Calculated properties

[r²SCAN+rVV10] P63mc AlN(11-20) on I41/amd SrCu2O2(100): work of separation = 2.62 J/m², shortest distance across = 1.87 Å, interface dipole = 2.14 eV
[r²SCAN+rVV10] Na₃OCl(100) (Pm-3m) grown on TiO₂(100) (P4₂/mnm): work of separation = 1.47 J/m², shortest distance across = 1.74 Å, interface dipole = -2.29 eV
[r²SCAN+rVV10] La₂O₂S(0001) (P-3m1) grown on MnPS₃(001) (C2/m): work of separation = 0.301 J/m², shortest distance across = 3.04 Å, interface dipole = 0.0140 eV
[r²SCAN+rVV10] Li₂S(110) (Fm-3m) grown on AlGa₃N₄(010) (Cm) [wurtzite (11-20)]: work of separation = 1.06 J/m², shortest distance across = 1.93 Å, interface dipole = -0.994 eV